DFT results

rutile GeO2, Zn at the Ge position, lowest formation energy configuration for each q
functional: HSE06 hybrid DFT
remark: not checked against measurements
trace of the relaxation volume tensor for q = -1, EF at the VBM: 5.8 Å³
relaxation volume of the defect with charge -1, electron chemical potential at the CBM: -2.7 Å³

α-quartz SiO2 (space group P3221), interstitial F next to interstitial H, in its lowest form at each charge
functional: DD-r2SCAN
remark: the pair may not be bound; not checked against measurements
trace of the relaxation volume tensor for q = -2, EF at the VBM: 26.0 Å³
relaxation volume of the defect with charge -2, electron chemical potential at the CBM: -15.3 Å³
dE_f/dε_∥ ((001) biaxial strain, tension positive, charge state -2, EF = E_VBM): -101 meV/%
minimum ∂E_form/∂ε over orientations, uniaxial tension along [100] with lateral relaxation, charge state -2, Fermi level at Ev: -46 meV/%
formation energy change per unit tensile strain under [100] uniaxial stress, highest value over orientations, q = -2, EF at the valence band maximum: -38 meV/%

alpha-MoSi2, Hf at the Mo position
functional: RPBE
remark: not checked against measurements
defect relaxation volume: 7.5 Å³
biaxial strain coefficient of the formation energy, (001) plane, tensile strain positive: -94 meV/%
strain derivative of the defect formation energy under uniaxial tension along [100]: -36 meV/%

wurtzite GaN, defect pair of an interstitial F atom and Ge at the Ga position, lowest formation energy configuration for each q
functional: DD-r2SCAN
remark: the pair may not be bound; not checked against measurements
trace of the relaxation volume tensor for q = +2, EF at the VBM: 11.3 Å³
relaxation volume of the defect with charge +2, electron chemical potential at the CBM: 23.4 Å³
dE_f/dε_∥ ((001) biaxial strain, tension positive, charge state +2, EF = E_VBM): -144 meV/%
minimum ∂E_form/∂ε over orientations, uniaxial tension along [100] with lateral relaxation, charge state +2, Fermi level at Ev: -61 meV/%
formation energy change per unit tensile strain under [100] uniaxial stress, highest value over orientations, q = +2, EF at the valence band maximum: -34 meV/%

zinc blende GeSi, defect pair of an interstitial O atom and B at the Ge position, ordered alloy, lowest-energy configuration for each charge state
functional: DD-r2SCAN
remark: not checked against measurements
trace of the relaxation volume tensor for q = -1, EF at the VBM: -4.6 Å³
relaxation volume of the defect with charge -1, electron chemical potential at the CBM: -1.9 Å³
dE_f/dε_∥ ((001) biaxial strain, tension positive, charge state -1, EF = E_VBM): 32 meV/%
minimum ∂E_form/∂ε over orientations, uniaxial tension along [110] with lateral relaxation, charge state -1, Fermi level at Ev: -41 meV/%
formation energy change per unit tensile strain under [110] uniaxial stress, highest value over orientations, q = -1, EF at the valence band maximum: 72 meV/%

tetragonal Al3Ti (space group I4/mmm), C diffusing interstitially, at the top of the highest barrier on the 3D diffusion pathway, 1 Ti and 3 Al neighboring C
functional: r2SCAN meta-GGA
remark: rough, from a coarse k-mesh
defect relaxation volume: 9.7 Å³

monoclinic O2Zr (space group P21/c), defect pair of an interstitial F atom and Ge at the Zr position, lowest formation energy configuration for each q
functional: DD-r2SCAN
remark: not checked against measurements
trace of the relaxation volume tensor for q = -3, EF at the VBM: 18.5 Å³
relaxation volume of the defect with charge -3, electron chemical potential at the CBM: 17.6 Å³
dE_f/dε_∥ ((001) biaxial strain, tension positive, charge state -3, EF = E_VBM): -170 meV/%
dE_f/dε (uniaxial stress ∥ [100], tensile ε > 0, q = -3, EF = E_VBM): -183 meV/%

bixbyite In2O3, Ti at the In position, lowest formation energy configuration for each q
functional: HSE06 hybrid DFT
remark: not checked against measurements
trace of the relaxation volume tensor for q = +1, EF at the VBM: -7.8 Å³
relaxation volume of the defect with charge +1, electron chemical potential at the CBM: -1.8 Å³
biaxial strain coefficient of the defect formation energy ((001) plane, tensile positive), lowest value over all orientations, charge state +1, Fermi energy at the valence-band edge: 78 meV/%
largest (most positive) strain derivative of the formation energy among defect orientations, (001) biaxial tension, charge state +1, Fermi level at the valence band maximum: 89 meV/%
minimum ∂E_form/∂ε over orientations, uniaxial tension along [110] with lateral relaxation, charge state +1, Fermi level at Ev: 24 meV/%
formation energy change per unit tensile strain under [110] uniaxial stress, highest value over orientations, q = +1, EF at the valence band maximum: 30 meV/%

cubic Ir (space group Fm-3m), substitutional As atom
functional: r2SCAN meta-GGA
ΔV_rel, 216-site supercell: 1.4 Å³
shortest defect–Ir distance: 2.73 angstrom
Bader charge of the As defect atom: 0.36 e

zinc blende CdTe (space group F-43m), defect pair of an interstitial H atom and an interstitial H atom, lowest formation energy configuration for each q
functional: r2SCAN meta-GGA
remark: not checked against measurements
relaxation volume of the defect with charge 0: 5.7 Å³
lower bound over defect orientations of the formation energy change per unit tensile biaxial strain in the (001) plane, defect charge 0: -15 meV/%
maximum dE_f/dε over defect orientations for biaxial tensile strain in the (001) plane, charge state 0: -7 meV/%
dE_f/dε for uniaxial stress ∥ [110] (ε > 0 in tension, q = 0, min. over orientations): -8 meV/%
strain sensitivity of the defect formation energy under [110] uniaxial tensile stress, signed maximum over orientations (q = 0): -3 meV/%

Mo (space group Im-3m), Ru on Mo's site
functional: DFT (PBEsol)
remark: this method missed its lab check
defect relaxation volume: -1.8 Å³
biaxial strain coefficient of the formation energy, (110) plane, tensile strain positive: 35 meV/%
strain derivative of the defect formation energy under uniaxial tension along [100]: 16 meV/%

orthorhombic RhSi (space group Pnma), Ni at the Rh position
functional: r2SCAN meta-GGA
ΔV_rel, 192-site supercell: -3.0 Å³
shortest defect–Si distance: 2.36 angstrom
Bader charge of the Ni defect atom: -0.22 e